DFT results

the gas-phase reaction BiPh3 + NH3 → BiPh2(NH2) + C6H6 / r²SCAN-D4//PBE0-D3(BJ) (remark: not checked against measurements; the barrier from the reactants' complex may be much higher) / activation enthalpy at 298 K (one step, from separated reactants): 142.2 kJ/mol
the gas-phase reaction Al(N(CH3)2)F2 → AlHF2 + CH3NCH2 / r²SCAN-D4//PBE0-D3(BJ) (remark: the same calculation in ωB97M-V missed its lab check on main-group barriers; the saddle lies below the separated products) / activation enthalpy at 298 K (one step): 145.2 kJ/mol
gas-phase reaction MoOF4 + Si(NH2)(OSiH3)3 → MoO(NH2)F3 + SiF(OSiH3)3, second reactant: a molecular model of an amino group on oxide; surface modeled: silicon oxynitride / PBE0-D3(BJ)//ωB97X-D3(BJ) (remark: not checked against measurements) / activation enthalpy at 298 K (from separated reactants, singlet path): -12.5 kJ/mol
gas-phase reaction IrF5 + H2 → IrHF4 + HF / r²SCAN-D4//PBE0-D3(BJ) (remark: not checked against measurements; oxidative addition wasn't searched) / activation enthalpy at 298 K (one step, from separated reactants): -11.8 kJ/mol
gas-phase reaction Ti(OMe)4 → TiH(OMe)3 + HCHO / ωB97M(2)//PBE0-D3(BJ) (remark: not checked against measurements; the saddle lies below the separated products) / activation enthalpy at 298 K (one step): 226.2 kJ/mol
gas-phase reaction Al(dmap)Cl2 → Al(CH3N(CH2)CH3)Cl2 + CH3CHO, dmap: 1-dimethylamino-2-propoxide / r²SCAN-D4//PBE0-D3(BJ) (remark: the same calculation in ωB97M-V missed its lab check on main-group barriers; the saddle lies below the separated products) / activation enthalpy at 298 K (one step): 244.0 kJ/mol
gas-phase reaction SiH3N(C(CH3)(NCH(CH3)2))(CH(CH3)2) → HiPr-amd + SiH2, HiPr-amd: N,N'-diisopropylacetamidine / ωB97M(2)//PBE0-D3(BJ) (remark: the same calculation in ωB97M-V missed its lab check on main-group barriers; the saddle lies below the separated products) / activation enthalpy at 298 K (one step): 145.6 kJ/mol
gas-phase reaction Bi(NEtMe)3 → Bi(NHMe)(NEtMe)2 + C2H4 / ωB97M-V//PBE0-D3(BJ) (remark: not checked against measurements) / activation enthalpy at 298 K (one step): 256.0 kJ/mol / Gibbs energy of activation at 298 K and 1 bar (one step): 257 kJ/mol / Gibbs energy of activation at 500 K and 1 bar (one step): 258 kJ/mol / Gibbs energy of activation at 700 K and 1 bar (one step): 259 kJ/mol
gas-phase reaction CoCp2 + Si(OH)(NH2)3 → Co(OSi(NH2)3)Cp + CpH, second reactant: a molecular model of a silanol on nitride; surface modeled: silicon nitride / ωB97M-V//ωB97X-D3(BJ) (remark: not checked against measurements; another of the model's groups binds in the highest saddle, which may lie too low; part of the path wasn't followed, so the barrier may be higher) / activation enthalpy at 298 K (from separated reactants, doublet path): 89.5 kJ/mol
the gas-phase reaction AlH3 → AlH + H2 / ωB97M-V//PBE0-D3(BJ) (remark: this method missed its lab check on main-group barriers) / activation enthalpy at 298 K (one step): 269.9 kJ/mol
gas-phase reaction AlH2(Me-amd) → AlH2(CH3) + CH3NCNCH3, Me-amd: N,N'-dimethylacetamidinate / optB88-vdW//PBE0-D3(BJ) (remark: the same calculation in ωB97M-V missed its lab check on main-group barriers; the saddle lies below the separated products; a bond opens before this saddle, over an unknown barrier) / activation enthalpy at 298 K (one step): 224.9 kJ/mol
the gas-phase protolysis Rh(CH2CHCH2)3 + HCOOH → Rh(CH2CHCH2)2(HCOO) + CH3CHCH2 / PBE0-D3(BJ)//ωB97X-D3(BJ) (remark: the same calculation in ωB97M-V missed its lab check on activation energies; part of the path wasn't followed, so the barrier may be higher) / activation enthalpy at 298 K (from separated reactants, singlet path): 49.1 kJ/mol
gas-phase reaction ZnMe(NiPr2) → ZnMe(NHiPr) + propene / ωB97M-V//PBE0-D3(BJ) (remark: not checked against measurements) / activation enthalpy at 298 K (one step): 258.2 kJ/mol / Gibbs energy of activation at 298 K and 1 bar (one step): 259 kJ/mol / Gibbs energy of activation at 500 K and 1 bar (one step): 259 kJ/mol / Gibbs energy of activation at 700 K and 1 bar (one step): 260 kJ/mol
gas-phase reaction Rh(EtCp)(C2H4)2 + NH3 → Rh(NH2)(C2H4)2 + EtCpH / ωB97M(2)//PBE0-D3(BJ) (remark: not checked against measurements; the saddle lies below the separated products; the barrier from the reactants' complex may be much higher) / activation enthalpy at 298 K (one step, from separated reactants): 177.9 kJ/mol
the gas-phase reaction Sb(iBu)3 → SbH(iBu)2 + Me2C=CH2 / ωB97M-V//PBE0-D3(BJ) (remark: not checked against measurements) / activation enthalpy at 298 K (one step): 265.8 kJ/mol / Gibbs energy of activation at 298 K and 1 bar (one step): 263 kJ/mol / Gibbs energy of activation at 500 K and 1 bar (one step): 261 kJ/mol / Gibbs energy of activation at 700 K and 1 bar (one step): 258 kJ/mol
gas-phase reaction AlMe2(OMe) → AlHMe2 + HCHO / CCSD(T)//PBE0-D3(BJ) (remark: not checked against measurements; the saddle lies below the separated products) / activation enthalpy at 298 K (one step): 191.3 kJ/mol
gas-phase oxidative addition Rh(C2H4)Cp + CH3OH → RhH(C2H4)(CH3O)Cp / PW6B95-D3(BJ)//ωB97X-D3(BJ) (remark: the same calculation in ωB97M-V missed its lab check on activation energies) / activation enthalpy at 298 K (from separated reactants, singlet path): 26.3 kJ/mol
gas-phase reaction SiHCl<sub>3</sub> + N<sub>2</sub>H<sub>4</sub> → SiCl<sub>3</sub>NHNH<sub>2</sub> + H<sub>2</sub> / PW6B95-D3(BJ)//ωB97X-D3(BJ) (remark: the same calculation in ωB97M-V missed its lab check on activation energies) / activation enthalpy at 298 K (from separated reactants, singlet path): 132.2 kJ/mol
the gas-phase protolysis Al(CH3)3 + CH3OH → Al(CH3O)(CH3)2 + CH4 / r²SCAN-D4//ωB97X-D3(BJ) (remark: the same calculation in ωB97M-V missed its lab check on activation energies) / activation enthalpy at 298 K (from separated reactants, singlet path): -40.3 kJ/mol
the gas-phase oxidative addition Ir(CH2CHCH2)(CO)3 + SiH2Cl2 → Ir(CH2CHCH2)(SiH2Cl)Cl(CO)3 / PBE0-D3(BJ)//ωB97X-D3(BJ) (remark: the same calculation in ωB97M-V missed its lab check on activation energies) / activation enthalpy at 298 K (from separated reactants, singlet path): 111.7 kJ/mol
gas-phase reaction AlH3(NMe3) + HF → AlH2F(NMe3) + H2 / ωB97M(2)//PBE0-D3(BJ) (remark: not checked against measurements; the reactants first form a complex; the barrier from the reactants' complex may be much higher) / activation enthalpy at 298 K (one step, from separated reactants): 0.2 kJ/mol
gas-phase reaction SnCl2 + HF → SnFCl + HCl / CCSD(T)//PBE0-D3(BJ) (remark: not checked against measurements; the saddle lies below the separated products; the reactants first form a complex; the barrier from the reactants' complex may be much higher) / activation enthalpy at 298 K (one step, from separated reactants): 1.0 kJ/mol
gas-phase reaction BH2(OMe) → BH + MeOH / r²SCAN-D4//PBE0-D3(BJ) (remark: not checked against measurements; the saddle lies below the separated products) / activation enthalpy at 298 K (one step): 452.2 kJ/mol
gas-phase reaction ZnCl(NEt2) → ZnCl(NHEt) + C2H4 / ωB97M(2)//PBE0-D3(BJ) (remark: not checked against measurements) / activation enthalpy at 298 K (one step): 277.6 kJ/mol
the gas-phase protolysis MoF6 + N2H4 → Mo(NH2NH)F5 + HF / PW6B95-D3(BJ)//ωB97X-D3(BJ) (remark: the same calculation in ωB97M-V missed its lab check on activation energies) / activation enthalpy at 298 K (from separated reactants, singlet path): 18.8 kJ/mol
gas-phase reaction SiMe3(OEt) + H2O → SiMe3(OH) + EtOH / r²SCAN-D4//PBE0-D3(BJ) (remark: not checked against measurements; the barrier from the reactants' complex may be much higher) / activation enthalpy at 298 K (one step, from separated reactants): 112.7 kJ/mol
gas-phase reaction SbH2(NEt2) → SbH2(NHEt) + C2H4 / ωB97M-V//PBE0-D3(BJ) (remark: not checked against measurements) / activation enthalpy at 298 K (one step): 262.1 kJ/mol / Gibbs energy of activation at 298 K and 1 bar (one step): 262 kJ/mol / Gibbs energy of activation at 500 K and 1 bar (one step): 262 kJ/mol / Gibbs energy of activation at 700 K and 1 bar (one step): 262 kJ/mol
the gas-phase reaction Y(OMe)3 → YH(OMe)2 + HCHO / r²SCAN-D4//PBE0-D3(BJ) (remark: not checked against measurements; the saddle lies below the separated products) / activation enthalpy at 298 K (one step): 185.3 kJ/mol
gas-phase reaction Zr(NMe2)(OMe)3 → ZrH(OMe)3 + MeN=CH2 / r²SCAN-D4//PBE0-D3(BJ) (remark: not checked against measurements; the saddle lies below the separated products) / activation enthalpy at 298 K (one step): 162.5 kJ/mol
gas-phase protolysis Ir(acac)(CO)2 + H2O2 → Ir(OOH)(CO)2 + Hacac, Hacac: acetylacetone (enol), acac: acetylacetonate / r²SCAN-D4//ωB97X-D3(BJ) (remark: the same calculation in ωB97M-V missed its lab check on activation energies; the saddle lies below the separated products; part of the path wasn't followed, so the barrier may be higher) / activation enthalpy at 298 K (from separated reactants, singlet path): 26.5 kJ/mol
the gas-phase silylation NbF5 + Si2Cl6 → Nb(SiCl3)F4 + SiCl3F / r²SCAN-D4//ωB97X-D3(BJ) (remark: not checked against measurements) / activation enthalpy at 298 K (from separated reactants, singlet path): 116.9 kJ/mol
the gas-phase reaction Ta(NtBu)H(NMe2)2 → Ta(NtBu)(NMe2) + HNMe2 / PBE0-D3(BJ) (remark: not checked against measurements; the saddle lies below the separated products) / activation enthalpy at 298 K (one step): 239.7 kJ/mol / activation entropy at 298 K and 1 bar (one step): -3 J/(mol K)